First-principles data

trigonal V7NbTe8 [P-3m1]
functional: derived from the RPA on the spins' coupling (on r²SCAN+U's orbitals)
RPA energy of the ferromagnetic state relative to the most stable antiparallel order: 258 meV per magnetic atom

rhombohedral Mo6Al4O15 [R-3c]
functional: derived from the RPA on the spins' coupling (on r²SCAN+U's orbitals)
RPA energy of the ferromagnetic state relative to the most stable antiparallel order: 697 meV per magnetic atom

monoclinic Cr(NH3)4O(OH)·2H2O [Cm]
functional: derived from the RPA on the spins' coupling (on r²SCAN+U's orbitals)
RPA energy of the ferromagnetic state relative to the most stable antiparallel order: 128 meV per magnetic atom

cubic VMgO2 [Fd-3m]
functional: derived from the RPA on the spins' coupling (on r²SCAN+U's orbitals)
RPA energy of the ferromagnetic state relative to the most stable antiparallel order: 215 meV per magnetic atom

orthorhombic V2SiO4 [Pnma]
functional: derived from the RPA on the spins' coupling (on r²SCAN+U's orbitals)
RPA energy of the ferromagnetic state relative to the most stable antiparallel order: 64 meV per magnetic atom

monoclinic NbFeNiO4F2 [Pm]
functional: derived from the RPA on the spins' coupling (on r²SCAN+U's orbitals)
RPA energy of the ferromagnetic state relative to the most stable antiparallel order: 37 meV per magnetic atom

rhombohedral CrAl3O6 [R32]
functional: derived from the RPA on the spins' coupling (on r²SCAN+U's orbitals)
RPA energy of the ferromagnetic state relative to the most stable antiparallel order: 88 meV per magnetic atom

rhombohedral MnTiO3 (manganese titanate) [R3c]
functional: derived from the RPA on the spins' coupling (on r²SCAN+U's orbitals)
RPA energy of the ferromagnetic state relative to the most stable antiparallel order: 19 meV per magnetic atom

BaMo2O2(P2O7)2 [P21/c]
functional: derived from the RPA on the spins' coupling (on r²SCAN+U's orbitals)
remark: too small to rank the orders
RPA energy of the ferromagnetic state relative to the most stable antiparallel order: 1 meV per magnetic atom

Fe2Sc2OF10 [Fmmm]
functional: derived from the RPA on the spins' coupling (on r²SCAN+U's orbitals)
RPA energy of the ferromagnetic state relative to the most stable antiparallel order: 246 meV per magnetic atom